Simulation summary

As dangling bond (backed by one As, one Ga and one In) with added OH near the interface of Al2O3 on As-terminated In0.5Ga0.5As(001), 1.3 Å from interface 2 on the In0.5Ga0.5As side, bottom As-terminated In0.5Ga0.5As(001) surface in contact with Al2O3 | HSE06 (remark: one site in one model; one charge is only metastable; a lower structure may be missing; the passivant doesn't stay bonded at the defect; the defect moves or rebonds away from this site; its depth differs with its charge; this method missed its lab check) | transition level above valence band of In0.5Ga0.5As (-1/-2): -0.24 eV